Simulation summary

When a (100) slab of Ga₃PAs₂ in Imm2 (film thickness 4.0 Å) is calculated with PBEsol, the theoretical direct band gap is 1.745 eV.
When a (112̄0) slab of lithium arsenide (Li₃As) in P6/mmm (film thickness 4.5 Å) is calculated with HSE06@PBE, the theoretical direct band gap is 1.921 eV.